Calculated properties

gaseous Ag(N2), name: (dinitrogen)silver by ωB97M-V without VV10//ωB97X-D3(BJ) (remark: not checked against measurements) -> mean static electronic polarizability volume α′ 10.6 Å3
NZr [Fm-3m, no. 225], Cl bound to the Zr vacancy, Cl coordination: 6 N + 4 Zr by r2SCAN+rVV10 on rescaled r2SCAN geometries (remark: not checked against measurements; the small cell strains the interstitial, raising its energy) -> binding energy of interstitial chlorine to the vacancy excluding ZPE (positive for attraction) 3.59 eV, Cl–vacancy binding energy (relative to interstitial Cl, positive for attraction, with r2SCAN ZPE correction) 3.60 eV
a Si vacancy near the interface of pseudomorphic Si0.5Ge0.5 on Si(001), 0.7 Å into the Si from interface 1, at a site bonded to 1 Ge + 3 Si by r2SCAN (remark: one site in one model; shallow levels aren't counted; the defect moves or rebonds away from this site) -> energetically favoured charge state with EF at the top of the Si0.5Ge0.5 valence band -1 e, stable defect charge state at EF = EC of Si0.5Ge0.5 -2 e
Al [Fm-3m, no. 225], 1/2⟨110⟩ 60-degree dislocation, b = 1/2⟨110⟩, line direction ⟨110⟩, slip plane (111), periodic dislocation dipole, core separation 24 Å by PBEsol (remark: not checked against measurements) -> minimum relative change in atomic Voronoi volume at the dislocation core, relative to bulk -2.6 %, maximum Voronoi volumetric strain of an atom in the core, relative to bulk 8.2 %, 25%-to-75% width of the edge component of the disregistry 8.9 Å
amorphous Ga-Zn-O with Ga:Zn = 5:1, O atom (bonded to 3 Ga; 3.14 Å from the defect) at an O vacancy holding one H (charge -1; as H on metal; the missing O was bonded to 2 Ga and 1 Zn; nearest metals Ga at 1.2 Å, Ga at 1.8 Å, Zn at 2.5 Å, Ga at 3.3 Å and Ga at 3.3 Å) by r2SCAN (remark: such values missed their lab check; a learned potential made the glass; metals trap two of the electrons, and in HSE06 such forms are almost never as stable as charge +1) -> electric quadrupole coupling constant C_Q of the O-17 nucleus 6.70 MHz, quadrupolar asymmetry parameter ηQ 0.47
CSi [P6_3mc, no. 186], In_Si at the C-core 90° Shockley partial in the basal plane, 4H polytype, Burgers vector 1/3⟨1-100⟩, line along ⟨11-20⟩, glide plane (0001), core structure: glide set, with the double-period reconstruction, one defect per 12.3 Å of line by r2SCAN -> shortest interatomic distance to In at the core in charge state -1 2.15 Å, Löwdin charge on In at the dislocation core in charge state -1 0.69 e, lowest-energy site to core center distance (q = -1) 3.5 Å, percentage excess in Voronoi volume, in the pristine core, at its preferred site in charge state -1 6.5 %
MgO, magnesium–oxygen divacancy, charge 0, atom: Mg with 5 O at 1.96 to 2.06 Å, 2.3 Å from the defect by r2SCAN -> ground-state partial charge on magnesium from Bader analysis 1.65 e, change in Mg Bader charge relative to the perfect crystal -0.02 e
SiMe3(OMe) adsorbed on amorphous SiO2 with 4.1 F per nm², non-dissociative adsorption, θ = 0.69 nm⁻² by HSE06-D3//r2SCAN+rVV10 (remark: not checked against measurements; one small patch, and a learned potential made the glass; the surface is metastable, as it has a lower form) -> energy of adsorption, negative when adsorption is favorable -0.72 eV
CoClBr + Cl⁻ channel of DEA to gaseous CoCl2Br by ωB97M-V//ωB97X-D3(BJ) (remark: not checked against measurements) -> thermodynamic threshold (T = 0 K) -1.95 eV
the reaction CH3C(CH)CHC(CH2)CH2* + O* → CH3C(C)CHC(CH2)CH2* + OH* on Ru(10-15) by non-spin-polarized r2SCAN+rVV10//rev-vdW-DF2 (remark: the same calculation in rev-vdW-DF2 missed its lab check; these minima needn't be the lowest) -> forward Eb with the local minimum just ahead of the TS on the path as initial state 0.564 eV, reverse activation barrier from the local minimum immediately after the transition state 0.960 eV
gaseous BMe2(OSiH3), name: dimethyl(siloxy)borane by r2SCAN-D4//ωB97X-D3(BJ) (remark: not checked against measurements) -> vertical IP 9.81 eV, IE_ad 9.12 eV
reactant-side complex (gas-phase addition, MoOF4 + CH3OH → Mo(CH3O)(OH)F4), singlet state by PW6B95-D3(BJ)//ωB97X-D3(BJ) (remark: not checked against measurements) -> relative enthalpy at 298 K (vs. separated reactants) -29.7 kJ/mol
capture of a free electron by vapor-phase HfF3(NH2) with dissociation to HfF3⁻ + NH2 by r2SCAN-D4//ωB97X-D3(BJ) (remark: not checked against measurements) -> thermodynamic threshold (T = 0 K) 3.44 eV
GaN with SiO2 films on its polar faces, N atom (bonded to 1 Si at 1.89 Å and 3 Ga at 1.92 to 2.06 Å; 3.0 Å from the defect's centre; 0.3 Å into the GaN from the interface at the N face (000-1) of GaN) at interstitial H (charge +1; 2.5 Å into the GaN from the interface at the N face (000-1) of GaN) in a stack by r2SCAN ΔSCF on HSE06 geometries (remark: atoms' shifts narrowly missed their lab check; one small model of the interface) -> N 1s XPS chemical shift relative to the average binding energy inside defect-free GaN 1.23 eV
the fcc Ir(111) / 6.9 F atoms per nm² / fcc Ir(111) junction, listed from the bottom up, close-packed rows parallel, the two leads aligned by RPBE (remark: the same calculation in r2SCAN missed its lab check; an idealized interface; a lower structure may exist) -> smallest work of separation among the possible fracture planes 1.57 J/m²
Al(N(CH3)2)2(CH3) adsorbed on Al-terminated Al3Ta(110) by detailed balance with unit sticking on rev-vdW-DF2 (remark: this method missed its lab check on binding energies) -> log10(k_des/s⁻¹) at 200 °C -9.1, log10(k_des/s⁻¹) at 300 °C -3.9, log10(k_des/s⁻¹) at 400 °C -0.3
monoclinic (P21/c) ZrO2 with Y on 6.25% of the cation sites and compensating vacancies on 1.56% of the O sites, clamped to the polar phase's (001) plane at -2% biaxial strain, in its own lowest orientation, one quasi-random Zr30Y2O63 cell by LDA (remark: not checked against measurements) -> shortest pseudocubic lattice parameter 4.931 Å, middle pseudocubic lattice parameter 5.116 Å, longest pseudocubic lattice parameter 5.352 Å
gas-phase reaction La(OH)3 → La(OH)2 + OH by a collision-limit estimate on CCSD(T)//PBE0-D3(BJ) (remark: not checked against measurements) -> upper-limit estimate of log10(k∞ / s⁻¹) at T = 200 °C -38.0, upper-limit estimate of log10(k∞ / s⁻¹) at T = 300 °C -28.3, upper-limit estimate of log10(k∞ / s⁻¹) at T = 400 °C -21.6
O-vacancy defect with H and F added, near the a-Al2O3/a-InGaZnO4 heterointerface, d_int = 1.2 Å (in a-Al2O3, from interface #1) by r2SCAN (remark: one site in one model; shallow levels aren't counted; includes a wider rearrangement of the stack) -> thermodynamically stable charge state for all Fermi levels in the gap of amorphous InGaZnO4 2 e
CH3F adsorbed on Al-terminated RuAl(100) by detailed balance with unit sticking on r2SCAN+rVV10//rev-vdW-DF2 (remark: the same calculation in rev-vdW-DF2 missed its lab check on binding energies) -> log10(k_des/s⁻¹) at 200 °C 11.3, log10(k_des/s⁻¹) at 300 °C 11.8, log10(k_des/s⁻¹) at 400 °C 12.1
α-Al2O3 [R-3c, no. 167], defect pair of a carbon substitutional on aluminum and an oxygen interstitial, charge -1, C1 symmetry, local vibrational mode: the 2nd highest of 3, mainly a stretch of O-C by r2SCAN (remark: its lab check passed, but had no case like this) -> harmonic vibrational frequency shift on substituting ¹³C for the defect's ¹²C -25.1 1/cm, isotopic shift in harmonic frequency when the defect's ¹⁶O is replaced by ¹⁸O -3.1 1/cm, Δω_harm (¹⁶O → ¹⁸O at an O site 1.34 Å from the defect C) -21.5 1/cm
MoF2Cl2⁺ formation from gas-phase MoF2Cl3 (e⁻ + MoF2Cl3 → MoF2Cl2⁺ + Cl + 2e⁻) by PBE0-D3(BJ)//ωB97X-D3(BJ) (remark: not checked against measurements) -> thermodynamic threshold (T = 0 K) 11.35 eV
In4Sr [I4/mmm, no. 139], r²SCAN geometry by HSE06 + Boltzmann transport with a constant mean free path (remark: the same calculation in r2SCAN missed its lab check; so anisotropic that a polycrystal's value can lie far from the mean) -> ordinary low-field Hall coefficient RH for B ∥ a at 295 K (negative for electrons) 4.38 ×10⁻¹⁰ m³/C, low-field ordinary Hall coefficient RH at 295 K for B ∥ c 13.0 ×10⁻¹⁰ m³/C, 295 K ordinary Hall coeff. (low field, avg. over directions, − for electrons, + for holes) 7.25 ×10⁻¹⁰ m³/C
oxygen interstitial (O_i) in amorphous In-Zn oxide with In:Zn = 1:5, charge -2, as an oxide ion, with O bonded to Zn at 2.00 Å, In at 2.09 Å, In at 2.24 Å, In at 2.27 Å by r2SCAN (remark: a learned potential made the glass) -> highest local vibrational mode frequency of the defect (harmonic, frozen host) 559 1/cm, net atomic charge of that O from Bader analysis -1.30 e
H-terminated Ge(111) (one H per surface Ge atom), band of the symmetric Hf-Cl stretch of Cl bonded to Hf (one mode per cell) at the reacting site after the step Ge-H* + HfCl4 → Ge-HfCl3* + HCl, cell area 1.2 nm² by r2SCAN+rVV10 (remark: the product may have lower forms) -> wave number (harmonic) 385 1/cm
fluorinated wurtzite ZnO(10-10), with 11.9 F per nm², ligand transfer F* + HCl → Cl* + HF, which hands Cl to a top Zn atom (originally bonded to 4 F and 1 O), 1.34 nm² cell by r2SCAN+rVV10 (remark: the surface is metastable, as it has a lower form) -> ZPVE correction to the activation barrier from the adsorbed state -0.03 eV, zero-point contribution to the energy of the transition state above the separated reactants 0.03 eV, zero-point energy contribution to the adsorption energy prior to reaction 0.06 eV, zero-point energy correction to the reaction energy, from separated reactants to separated products 0.05 eV
gaseous Mo(NCMe)2, name: bis(acetonitrile)molybdenum by B2GP-PLYP-D3(BJ)//ωB97X-D3(BJ) (remark: not checked against measurements) -> vertical IP 3.84 eV, IE_ad 3.84 eV, AEA 0.44 eV, vertical detachment energy of the anion 1.48 eV
amorphous Ga-Zn oxide (Ga:Zn = 2:1), Ga atom (bonded to 4 O; 3.20 Å from the defect) at an O vacancy holding one H (charge +1; as H on metal; the missing O was bonded to 3 Ga; nearest metals Ga at 1.8 Å, Ga at 2.0 Å, Ga at 2.3 Å, Zn at 3.2 Å and Ga at 3.3 Å) by HSE06 on r2SCAN geometries (remark: such values missed their lab check; a learned potential made the glass) -> ⁷¹Ga quadrupolar coupling constant C_Q 19.1 MHz
gas-phase ion-pair formation e⁻ + ZnMe2(thf) → ZnMe(thf)⁺ + CH3⁻ + e⁻, thf: tetrahydrofuran by B2GP-PLYP-D3(BJ)//ωB97X-D3(BJ) (remark: not checked against measurements) -> thermodynamic threshold (T = 0 K) 7.99 eV
vacancy-compensated Ho-doped Pca2₁ Hf0.5Zr0.5O2, Ho on 6.25% of cation sites and vacancies on 1.56% of O sites, stress-free, one Hf15Zr15Ho2O63 SQS, monodomain, 1 = long axis, 3 = polarization direction with fluorite as the nonpolar reference by r2SCAN (remark: not checked against measurements) -> e33 piezoelectric coefficient -1.26 C m⁻², e31 piezoelectric coefficient -1.54 C m⁻², e32 piezoelectric coefficient -1.56 C m⁻², e15 piezoelectric coefficient -0.24 C m⁻², e24 piezoelectric coefficient 0.65 C m⁻²
Mo [Im-3m], jump of one solute Ti atom into a neighboring Mo vacancy, 2.73 Å jump with fractional vector 0.5, 0.5, 0.5 by PBEsol + a wind-force scattering model (remark: the same calculation in r2SCAN missed its lab check; its sign is often wrong in transition metals) -> K (= Z*w·ρ, j ∥ jump direction, negative along the electron flow) 66 μΩ cm
gas-phase reaction Hf(NMe2)3(NiPr2) → HfH(NMe2)3 + iPrN=CMe2 by r2SCAN-D4//PBE0-D3(BJ) (remark: not checked against measurements) -> heat of reaction at 298 K (ΔH, negative if exothermic) 164.3 kJ/mol